First-principles data

r²SCAN run on SiC (P63mc), interstitial F at the C core of the basal 90° Shockley partial, 4H polytype, Burgers vector 1/3⟨1-100⟩, line along ⟨11-20⟩, glide plane (0001), core structure: glide set, with the double-period reconstruction, one defect per 12.3 Å of line (remark: this method missed its lab check in Si) finished: defect–dislocation interaction energy at E_F = E_g/2 above the VBM, attraction counted as positive, charge 0 at the core and -1 in bulk = 2.00 eV, defect–dislocation binding energy for q = +1, positive for attraction = 2.91 eV, defect–dislocation binding energy for q = -1, positive for attraction = 1.74 eV